CrN4Ti3 (P4/mmm, tetragonal), neutral Cr-on-Ti antisite (site 2 of 2), 32-atom cell, μi = μi(pure element)
functional: DFT-LDA
remark: doubtful: it includes the strain energy of another functional's geometry
energy of formation: 3.15 eV

KAg3Se2 (C2/m), (110) surface, 12.7 Å film
functional: PBE+D3(BJ)
ionization energy: 4.79 eV